Calculated properties

crystal; space group; system; theory; remark; surface energy σ [J m⁻²]
BaHf(BO3)2(0001) slab; #148; -; r2SCAN; may be polar; 1.93
Ti4As3(411) slab; #220; -; r2SCAN; -; 1.40
LiInO2; I41/amd; (101) surface; r²SCAN+rVV10; -; 1.13
LaRuSiN(001) slab; #129; -; r2SCAN; -; 1.15
ZnSnBi2(211) slab; #122; -; r²SCAN+rVV10; -; 0.51
CsZnPO4(210) slab; #33; -; r²SCAN+rVV10; perhaps lowered by a distortion; 0.63
SrAu2Al5(100) slab; #71; -; r2SCAN; -; 1.04
Cs3Bi2Cl6F3(0001) slab; #164; -; r2SCAN; -; 0.10
Pd5Al2Si(031) slab; #55; -; LDA; -; 1.81
spinel CdFe2O4; Fd-3m; (311) surface; r²SCAN+U+rVV10; -; 1.45
LiIn5O8; F-43m; (100) surface; r²SCAN+rVV10; may be polar; 1.15
Tl2Pb2Te3(111) slab; #15; -; r²SCAN+rVV10; -; 0.30